{"compound": "gas-phase abstraction from ScCl3 by CH3 to form ScCl2 and CH3Cl", "method": "CCSD(T)//ωB97X-D3(BJ)", "remark": "the same calculation in ωB97M-V missed its lab check on activation energies; the saddle lies below the separated products; its basis overbinds saddles with such heavy atoms, so the barrier is probably too low", "Δ‡H at 298 K (doublet PES, referenced to separated reactants) [kJ/mol]": 109.0}
{"compound": "the reaction Ti(N(CH3)2)(NH3)* → Ti(N(CH3)2)(NH2)* + H* on N/Ti-terminated TiN(100)", "method": "r²SCAN+rVV10//rev-vdW-DF2", "remark": "this method puts whole depositions too far uphill", "energy of reaction with all species adsorbed separately [eV]": -1.10}
{"compound": "one Ni atom on suspended single-layer 1H-MoS2 containing one Mo vacancy", "method": "RPBE on r²SCAN+rVV10 geometries", "remark": "not checked against measurements; leaving the opening costs more", "through-sheet diffusion barrier from where the atom lands [eV]": 0.12}
{"compound": "formation of cyclo[CH(SiCl2)CHCHCHCH]* and Cl* from cyclo[CH(SiCl3)CHCHCHCH]* on the CoSi2(110) facet with Co/Si termination", "method": "RPBE//rev-vdW-DF2", "activation barrier relative to the adsorbed reactant [eV]": 1.13, "transition-state energy relative to the gas-phase reactant [eV]": 1.14}
{"compound": "amorphous Al2O3 with 7.2 OH per 100 Å² of surface", "system": "reaction O-H* + Ru(C6H6)(chd) → O-Ru(C6H6)(chd·H)* (Ru(C6H6)(chd) = (benzene)(1,3-cyclohexadiene)ruthenium), 1.11 nm² cell, gas at 10 Pa", "method": "transition-state theory on rev-vdW-DF2//r²SCAN+rVV10", "remark": "this method missed its lab check on sticking probabilities; a lower path may exist; includes a surface proton's move; one patch of a glass that a learned potential made; other bonds change too; the product can fall back, so it assumes a further step that takes 1 s; the slab has a lower form", "log10 of the site-normalised net rate (s⁻¹) at 150 °C, parallel reactions not considered": -8.9, "log10 of the site-normalised net rate (s⁻¹) at 250 °C, parallel reactions not considered": -10.1, "log10 of the site-normalised net rate (s⁻¹) at 350 °C, parallel reactions not considered": -10.9, "log10 of the site-normalised net rate (s⁻¹) at 450 °C, parallel reactions not considered": -11.5}
{"compound": "the gas-phase ion-pair formation e⁻ + WOCl2 → WOCl⁺ + Cl⁻ + e⁻", "method": "ωB97M-V//ωB97X-D3(BJ)", "remark": "not checked against measurements; a ground state's spin is unsure", "E_th (thermochemical, 0 K) [eV]": 9.63}
{"compound": "bare (-111) surface of monoclinic HfO2", "system": "Cl atom (bonded to 2 Hf of the surface) of reacted Cl2 (split into Cl (on O) and Cl (on Hf)), coverage 0.76 per nm²", "method": "PBEsol ΔSCF on r²SCAN+rVV10 geometries", "remark": "not checked against measurements; other products may be lower", "Cl 2p3/2 core-electron binding energy shift (ΔCEBE) relative to Cl bound to Cl in an isolated Cl2 molecule [eV]": -4.40}
{"compound": "splitting of adsorbed CH3CH into adsorbed CH3C and one hydrogen adatom on the nitrogen-terminated (10-11) plane of epsilon-phase TaN", "method": "optB88-vdW//rev-vdW-DF2", "remark": "not checked against measurements", "energy of reaction with all species adsorbed separately [eV]": -0.72}
{"compound": "adsorbed SiH2F2 on Si-terminated NbSi2(10-12)", "method": "optB88-vdW//rev-vdW-DF2", "remark": "the same calculation in rev-vdW-DF2 missed its lab check on binding energies; some starts fell apart, so it may be short-lived", "Gibbs adsorption energy within the harmonic approximation at 200 °C and 10 Pa [eV]": 0.54, "Gibbs adsorption energy within the harmonic approximation at 300 °C and 10 Pa [eV]": 0.80, "Gibbs adsorption energy within the harmonic approximation at 400 °C and 10 Pa [eV]": 1.05}
{"compound": "Ca2Cu2Ga", "space_group": "Immm", "system": "r2SCAN structure, axes a < b < c", "method": "HSE06", "specific Sharvin conductance, (001) plane [×10¹⁵ S/m²]": 0.207, "specific Sharvin conductance, (100) plane [×10¹⁵ S/m²]": 0.549, "specific Sharvin conductance, (010) plane [×10¹⁵ S/m²]": 0.433, "specific Sharvin conductance, (110) plane [×10¹⁵ S/m²]": 0.559, "specific Sharvin conductance, (101) plane [×10¹⁵ S/m²]": 0.527, "specific Sharvin conductance, (011) plane [×10¹⁵ S/m²]": 0.388}
{"compound": "polar Pca2₁ phase of ZrO2 with 12.5 cat.% Al and F on 6.25% of anion sites", "system": "stress-free, one quasi-random Zr28Al4O60F4 cell", "method": "r²SCAN+rVV10", "remark": "the polar phase is strongly distorted; a more distorted form of the stress-free polar phase is lower", "effective coordination of Al atoms": 5.6, "mean bond length around Al [Å]": 1.909, "effective coordination of Zr atoms": 6.1, "mean bond length around Zr [Å]": 2.120, "effective coordination of O atoms": 3.1, "mean bond length around O [Å]": 2.087}
{"compound": "rhombohedral GaInZnO4", "space_group": "#160", "system": "Ti_In, ordered model, charge +1, no free-carrier scattering, 1e20 defects/cm³, averaged over directions", "method": "PBEsol (partly with r²SCAN force constants) + T-matrix and Boltzmann transport", "remark": "the same calculation in r2SCAN missed its lab check on dopants that give free carriers; the defect's scattering is probably a little low; the change in the bonds probably reaches beyond the atoms calculated; the real, disordered material conducts heat much less well", "κ_ph at 300 K for a 20 nm phonon-boundary scattering length [W/m·K]": 4.98, "κ_ph at 300 K for a 100 nm phonon-boundary scattering length [W/m·K]": 8.58, "κ_ph at 300 K for a 1000 nm phonon-boundary scattering length [W/m·K]": 14.5}
{"compound": "α-cristobalite SiO2(101) with 4.9 single silanols per nm²", "system": "band of the symmetric N-C stretch of CH3 bonded to N (mixed with the rock of CH3 bonded to N; one mode per cell) at the reacting site after the step O-H* + SiMe2(NMe2)2 → O-SiMe2(NMe2)* + HNMe2, 1.6 nm² cell", "method": "r²SCAN+rVV10", "remark": "such values missed their lab check in r2SCAN+rVV10; the product may have lower forms", "harmonic normal-mode frequency [cm^-1]": 952}
{"compound": "aqueous [Ru(HO2)(OH)(H2O)4]²⁺ ion", "system": "octahedral, triplet, ligand bound by 1 O, protonated at O; ligand, in any protonation state: peroxide", "method": "ωB97M-V/SMD//B3LYP-D4 with 12 explicit outer waters", "net intrinsic atomic orbital charge of the outer-sphere water molecules [e]": 0.79}
{"compound": "amorphous In-Ga-Zn oxide (In:Ga:Zn = 2:3:1)", "system": "Zn atom (bonded to 4 O; 3.44 Å from the defect) at an O vacancy (charge +2; the missing O was bonded to 1 In and 2 Ga; nearest metals In at 2.2 Å, Ga at 2.2 Å, Ga at 2.3 Å, In at 3.4 Å and Zn at 3.4 Å)", "method": "LAK on r²SCAN geometries", "remark": "such values missed their lab check; a learned potential made the glass", "⁶⁷Zn C_Q [MHz]": 14.2}
{"compound": "amorphous In-Ga oxide (In:Ga = 1:2)", "system": "Ga atom (neighbours O at 1.84, 1.87, 1.88 and 1.89 Å; nearest metal In at 2.95 Å; 4.27 Å from the defect) at an O vacancy (charge +1; the missing O was bonded to 1 In and 2 Ga; nearest metals Ga at 1.5 Å, Ga at 1.9 Å, In at 2.4 Å, Ga at 3.5 Å and Ga at 3.5 Å)", "method": "r2SCAN", "remark": "not checked against measurements; a learned potential made the glass; this method's Ga and In couplings were 30 to 70% too small in two measured radicals; the isotropic part lacks core polarization; this form is never the stable one in HSE06", "⁶⁹Ga isotropic hyperfine coupling constant [MHz]": 130, "⁶⁹Ga hyperfine tensor eigenvalue closest to zero [MHz]": 125, "intermediate-magnitude principal value of the ⁶⁹Ga hyperfine tensor [MHz]": 125, "⁶⁹Ga hyperfine principal value (largest in magnitude) [MHz]": 140}
{"compound": "the aqueous cleavage of the B-N bond of B(NH2)(OH)-NHB(NH2)2 (a cluster model of boron nitride) by OH⁻", "system": "3 further explicit waters, etchant at 1 mol/L, associative path", "method": "r²SCAN-D4/SMD//B3LYP-D4", "remark": "this method missed its lab check", "relative free energy of the product complex (PC) at 25 °C, with the sum of the isolated reactants set to zero [kJ/mol]": -17.4}
{"compound": "beta-Ga2O3", "system": "Al_Ga–O_i pair, in its lowest form at each charge", "method": "HSE06", "remark": "the supercell may bias an open shell's anisotropy; not checked against measurements", "lowest eigenvalue of the elastic dipole tensor in charge state +1, with the Fermi level at the VBM (positive for lattice expansion) [eV]": 4.1, "intermediate principal value of the elastic dipole tensor (positive = expansive) for charge state +1, Fermi level at the VBM [eV]": 6.3, "largest elastic dipole eigenvalue at charge +1, Fermi energy at the valence-band maximum (positive if the lattice expands) [eV]": 11.0}
{"compound": "bare Cu(111)", "system": "tetraisopropoxohafnium adsorbed on a full inhibitor layer of butanethiol (bound by BuSH → C4H9S* + ½ H2; 6.1 per nm²), less one molecule per cell,, 1.48 nm² cell", "method": "transition-state theory on optB88-vdW//r²SCAN+rVV10", "remark": "not checked against measurements; with estimated vibrations", "Arrhenius E_a for molecular desorption at 250 °C [eV]": 1.14, "base-10 logarithm of the rate constant for desorption of the intact molecule in s⁻¹ at 150 °C": 6.2, "base-10 logarithm of the rate constant for desorption of the intact molecule in s⁻¹ at 250 °C": 8.9, "base-10 logarithm of the rate constant for desorption of the intact molecule in s⁻¹ at 350 °C": 10.6}
{"compound": "zinc-blende InAs", "system": "Pt_In, with the pure elements as reservoirs", "method": "HSE06", "remark": "a hybrid suits this metal reservoir poorly; not checked against measurements", "formation energy with the Fermi level at midgap [eV]": 1.76, "energetically most favorable charge state, Fermi level halfway between VBM and CBM [e]": 1, "E_form at the VBM (q = +1) [eV]": 1.54, "E_form at the VBM (q = 0) [eV]": 1.80}
{"compound": "bare anatase TiO2(101)", "system": "O atom (bonded to H and C, and to Ti of the surface) of intact adsorbed MeOH, coverage 0.86 per nm²", "method": "r²SCAN+rVV10", "O–H bond length [Å]": 0.97, "O–C bond length [Å]": 1.44, "O(adsorbate)-Ti(surface) bond distance [Å]": 2.20, "z coordinate relative to the highest non-hydrogen atom of the slab without adsorbate [Å]": 1.2}
{"compound": "gas-phase ion-pair formation e⁻ + WCpH2 → WCpH⁺ + H⁻ + e⁻", "method": "r²SCAN-D4//ωB97X-D3(BJ)", "remark": "not checked against measurements; a ground state's spin is unsure", "E_th (thermochemical, 0 K) [eV]": 8.59}
{"compound": "slab of Si(001) with an otherwise unterminated 2×1 surface", "system": "band of the Ge-H stretch of GeH bonded to three Si (one mode per cell) at the reacting site before the step Cl* + H* → HCl(g) (at the two atoms of one dimer (Si-Cl and Ge-H)), 2.4 nm² cell", "method": "PBEsol", "remark": "not checked against measurements", "IR intensity per cell with the field normal to the surface [km/mol]": 14}
{"compound": "an As dangling bond (backed by one As, one Ga and one In) with O in place of the As near the interface of Al2O3 on As-terminated In0.5Ga0.5As(001)", "system": "0.9 Å into the In0.5Ga0.5As from interface 1, the upper As-terminated (001) face of In0.5Ga0.5As against Al2O3", "method": "TASK", "remark": "one site in one model; a metastable level in HSE06; the same calculation in HSE06 missed its lab check", "ε(0/-1) − E_VBM, In0.5Ga0.5As [eV]": 0.07}
{"compound": "isolated neutral Cr–La diatomic system", "system": "lowest electronic state found, head-on collision, by centre-of-mass energy", "method": "scalar-relativistic ωB97M-V", "remark": "not checked against measurements", "closest-approach distance at 1000 eV [Å]": 0.615, "closest-approach distance at 3000 eV [Å]": 0.442}
{"compound": "CH3CHCHCCH(a) → CH3CCHCCH(a) + H(a) on the Mo(321) facet", "method": "harmonic transition-state theory on optB88-vdW//rev-vdW-DF2", "remark": "the same calculation in rev-vdW-DF2 missed its lab check on barriers", "log10(k_1/s⁻¹), forward step, T = 200 °C": 9.8, "log10(k_1/s⁻¹), forward step, T = 300 °C": 10.4, "log10(k_1/s⁻¹), forward step, T = 400 °C": 10.9, "log10 of the reverse rate coefficient in s⁻¹ per surface site at 300 °C, for unit coverages of the reacting species": 3.0, "log10 of the reactive sticking coefficient at 300 °C": 0.0}
{"compound": "one Sc atom on a free-standing graphene membrane with a H-terminated nanopore made by removing one six-membered ring, with 6 rim atoms bearing one H each", "method": "RPBE on r²SCAN+rVV10 geometries", "remark": "the same calculation in r2SCAN+rVV10 missed its lab check", "depth of the deepest binding site below the free-atom energy (positive if bound) [eV]": 1.31, "energy at the top of the pass-through barrier, relative to the atom far from the sheet [eV]": -0.30, "relative energy of the deepest site (zero: adatom on pristine sheet) [eV]": -0.45, "transition-state energy for passing through the sheet, relative to an adatom on the pristine sheet [eV]": 0.55}
{"compound": "N(CH3)3(a) → CH3N(CH2)CH3(a) + H(a) on the Ir(111) facet", "method": "rev-vdW-DF2", "remark": "this method missed its lab check", "activation barrier relative to the adsorbed reactant [eV]": 0.77, "transition-state energy relative to the gas-phase reactant [eV]": -0.65}
{"compound": "a-InGaZnO (In:Ga:Zn = 2:1:1)", "system": "O atom (bonded to 3 In and 1 Zn; 2.69 Å from the defect) at interstitial H (charge -1; as H on metal; nearest metals Zn at 1.7 Å, Zn at 1.7 Å, In at 2.5 Å, Ga at 3.0 Å and Zn at 3.2 Å)", "method": "r2SCAN", "remark": "such values missed their lab check; a learned potential made the glass; usually not the lowest form at this charge", "¹⁷O NMR quadrupolar coupling parameter C_Q [MHz]": 1.12, "EFG asymmetry parameter η": 0.39}
{"compound": "tetragonal TiAl3", "space_group": "#139", "system": "randomly distributed Al vacancies, D022 structure, 3.1 per 100 lattice sites, or 4% of the Al sites, atoms at rest, averaged over directions", "method": "PBEsol + Kubo-Greenwood", "remark": "not checked against measurements", "electrical resistivity in the T → 0 limit [μΩ-cm]": 67.1, "ρ_res/c (c = defect concentration) [μΩ cm per % of sites]": 21}
{"compound": "the reaction Ir(EtCp)(cod)* → Ir(cod)* + (EtCp)* on Al/Ir-terminated IrAl(110)", "system": "cod: 1,5-cyclooctadiene", "method": "harmonic transition-state theory on optB88-vdW//rev-vdW-DF2", "remark": "the same calculation in rev-vdW-DF2 missed its lab check on barriers; the saddle is mainly another motion than the bond's breaking", "log10(k_1/s⁻¹), forward step, T = 200 °C": -0.8, "log10(k_1/s⁻¹), forward step, T = 300 °C": 1.6, "log10(k_1/s⁻¹), forward step, T = 400 °C": 3.2, "log10 of the reverse rate coefficient in s⁻¹ per surface site at 300 °C, for unit coverages of the reacting species": -15.2, "log10 of the reactive sticking coefficient at 300 °C": -6.6}
{"compound": "the gas-phase dissociative ionization e⁻ + HfCpF → HfCp + F⁺ + 2 e⁻", "method": "ωB97M-V//ωB97X-D3(BJ)", "remark": "not checked against measurements; spin-contaminated", "E_th (thermochemical, 0 K) [eV]": 24.36}